Computed values

crystal & symmetry & case & method & remark & vertical photoluminescence energy for hole capture at charge -4 [eV] \\
\hline
monoclinic HfO2 & P21/c & Ru on Hf's site, net spin 1 μB at charge -3 and 0 μB at charge -4, in a metastable form at charge -3 & hybrid DFT (HSE06) & one charge is never the lowest (negative U); a lower electronic state was found; the host also self-traps holes; such energies were too low in their lab check & 3.09 \\